Q: What does LAK on r2SCAN geometries give for Si3Ge:Ti (P-4m2, [Ti] = 7.5×10²⁰ cm⁻³, 2.08% of Si sites) (ordered alloy, periodic array of neutral dopants, site beside 2 Si and 2 Ge, at the undoped r2SCAN lattice, no spin-orbit coupling) (remark: the same calculation in HSE06 missed its lab check; other states lie between the host-like edges)?
A: The calculated shift in bandgap energy from the undoped to the doped crystal (host-like band edges) is 0.156 eV.

Task: estimate the r2SCAN-D4//ωB97X-D3(BJ) result for the gas-phase dissociative ionization e⁻ + SePhCl → SeCl + Ph⁺ + 2 e⁻ (remark: not checked against measurements).
Answer: thermodynamic threshold (T = 0 K) 11.15 eV

Q: What does PBEsol give for the Cu_Rh substitutional defect at the coincidence interface between RhAl(110) and O-terminated SiO2(0001) (α-quartz) (1.25 nm² of interface per solute atom, surface cell ratio 10:6, relative rotation 0°, residual SiO2 strain 0.9% / -1.1%) (remark: the same calculation in r2SCAN missed its lab check; an idealized interface, with no sites tried inside the SiO2; the partner has distorted; the conductor would break within itself first; the fracture surfaces are metastable; the bare oxygen-rich face may have a lower form)?
A: The solute-induced change in the work of separation per solute atom in the Rice-Wang model, solute on the RhAl side after fracture (negative = embrittling) is 0.39 eV.

Q: What does r2SCAN give for polar Pca2₁ Hf0.5Zr0.5O2 with anion-site C at 1.56% and charge-compensating O vacancies at 1.56% of the O sites (zero external stress, one Hf16Zr16CO62 SQS supercell, one domain, index 1 for the long axis and 3 for the polar axis, pointing along P relative to fluorite) (remark: not checked against measurements)?
A: The second-order elastic constant C11 is 355 GPa, the second-order elastic constant C22 is 411 GPa, the second-order elastic constant C33 is 411 GPa, the second-order elastic constant C23 is 136 GPa, the second-order elastic constant C13 is 109 GPa and the second-order elastic constant C12 is 139 GPa.

Task: estimate the r2SCAN-D4//ωB97X-D3(BJ) result for the gas-phase dissociative electron attachment e⁻ + Hf(NMe2)3(OAc) → Hf(NMe2)2(OAc)⁻ + NMe2 (remark: not checked against measurements).
Answer: thermodynamic threshold (T = 0 K) 3.70 eV

Q: What does PBEsol give for Ni48Al12O40 with an amorphous structure (melt-quenched, collinear ferromagnetic initialisation) (remark: its elements have begun to separate, so it may depend on the cell's size; a learned potential made the glass)?
A: The density is 5.79 g cm⁻³.

Task: estimate the HISS result for As incorporated on the Al sublattice (AsAl) in AlN (total magnetic moment 1 μB for q = -3 and 0 μB for q = -4) (remark: one charge is never the lowest (negative U); an unsure charge correction).
Answer: mass-weighted atomic displacement between the relaxed -3 and -4 charge states 1.72 amu^½ Å and largest atomic displacement between the -3 and -4 charge states 0.21 angstrom

Q: What does HSE06 give for the Li–Sc complex (LiGa–ScGa) in GaN (total magnetic moment 3 μB for q = +1 and 2 μB for q = 0) (remark: the same atoms are lower as another defect; the spin is unsure; such energies were too low in their lab check)?
A: The vertical emission energy for radiative electron capture at charge state +1 is 2.55 eV and the vertical photoionisation energy for hole release from charge state +1 is 0.66 eV.

Task: estimate the r2SCAN+rVV10 result for the reaction In-O + H2S → In-SH + H-O of one molecule with one In-O bond in amorphous InGaZnO4 (at one 2.09 Å bond picked for a low transition state, with the attacked In bonded to 5 O, and the leaving O to 1 Zn and 2 In at angles of 93° and 132° to the bond) (remark: a learned potential made the glass; other bonds change too; includes a lasting rearrangement of the glass).
Answer: change in zero-point energy on forming the prereaction complex from the gas-phase molecule and the empty glass 0.14 eV

Task: estimate the RPBE ΔSCF on r2SCAN+rVV10 geometries result for a surface O atom (bonded to H and 2 Mo; donating an H bond to O; 0.5 Å above the adsorbate-free surface's top heavy atom) beside reacted BuPO3H2 (split into C4H10O3P (on Mo) and H (on O)) on O(2×1)/Mo(110) with threefold-hollow adsorption at θ_O = 0.5 (surface coverage 0.55 nm⁻²) (remark: its lab check passed, but had no case like this; other products may be lower).
Answer: O 1s core-level binding energy (CLBE, Fermi-level reference, aligned to one measured peak) 531.06 eV

Q: What does LAK on r2SCAN geometries give for an O atom (bonded to 1 Ga and 2 Zn; 2.71 Å from the defect) at an O vacancy with one H 2.2 Å away (charge -1; as H on metal; the missing O was bonded to 2 Ga and 2 Zn; the metals nearest to the vacant site are Ga at 1.4 Å, Ga at 1.6 Å, Zn at 2.1 Å, Zn at 2.6 Å and Zn at 2.7 Å) in amorphous Ga-Zn oxide (Ga:Zn = 1:1) (remark: such values missed their lab check; a learned potential made the glass; metals trap two of the electrons)?
A: The ¹⁷O quadrupolar coupling constant C_Q is 4.54 MHz.

Q: What does PW6B95-D3(BJ)//ωB97X-D3(BJ) give for the protonolysis reaction Co(CH2CHCH2)(CO)3(g) + HI(g) → CoI(CO)3(g) + CH3CHCH2(g) (remark: the same calculation in ωB97M-V missed its lab check on transition metals' reaction enthalpies)?
A: The enthalpy of reaction at 298 K is -104.7 kJ/mol.

Task: estimate the r2SCAN result for the Cl–O complex (Cl_C–O_i) in 4H-SiC in P63mc (4H structure, charge state -1, at the carbon site coordinated by 4 silicon atoms at 1.89 Å) (remark: such values missed their lab check; the frozen core may make Si's shifts 10 to 20% too large).
Answer: initial-state Si 2p core-level shift (CLS) in binding energy vs. pristine bulk, mean over 2 atoms 1.8 Å from the defect centre 0.26 eV, Si 2p XPS binding energy shift from the pristine host (initial-state approximation, one atom 2.6 Å away from the defect center) 0.40 eV, Si 2p XPS binding energy shift from the pristine host (initial-state approximation, one atom 2.9 Å away from the defect center) -0.06 eV, Si 2p XPS binding energy shift from the pristine host (initial-state approximation, one atom 3.0 Å away from the defect center) -0.18 eV, Si 2p XPS binding energy shift from the pristine host (initial-state approximation, one atom 3.1 Å away from the defect center) -0.98 eV and initial-state Si 2p core-level shift (CLS) in binding energy vs. pristine bulk, mean over 2 atoms 4.5 Å from the defect centre -0.57 eV

Q: What does rev-vdW-DF2 give for Co(CH3C(O)CC(CH3)O)(acac)2 adsorbed on Co/Si-terminated CoSi2(110) (acac: acetylacetonate) (remark: some starts fell apart, so it may be short-lived)?
A: The d_max(C-C) within the adsorbate is 1.52 angstrom, the length of the longest Co-O bond within the adsorbed species is 2.21 angstrom and the length of the longest C-O bond within the adsorbed species is 1.44 angstrom.

Task: estimate the harmonic transition-state theory on r2SCAN+rVV10//rev-vdW-DF2 result for Nb(CH3)3Cl2(ads) → Nb(CH3)2Cl2(ads) + CH3(ads) on NbSi2(10-12) (Si termination, Si precoverage 13.7 nm⁻²) (lateral cell area: 1.53 nm²) (remark: the same calculation in rev-vdW-DF2 missed its lab check on clean surfaces' barriers; the layer has a lower arrangement that the search missed; the barrier may be too high, as the path starts above the reactants' lowest state; may be too fast, as any rise to the separated fragments isn't counted).
Answer: log10 of the reactive sticking coefficient at 300 °C -6.0

Q: What does PBEsol give for a cluster of 3 Re atoms on the bare ZrN(100) surface (lowest-energy geometry found, no chemical reaction with the support) (remark: the same calculation in r2SCAN+rVV10 missed its lab check)?
A: The binding energy per atom relative to isolated adatoms (positive = bound) is 1.19 eV, the single-atom removal energy, referenced to an isolated adatom on the surface is 1.92 eV, the energy per atom relative to the bulk metal is 2.77 eV and the cluster binding energy per atom with respect to atoms in vacuum (> 0 if bound) is 6.02 eV.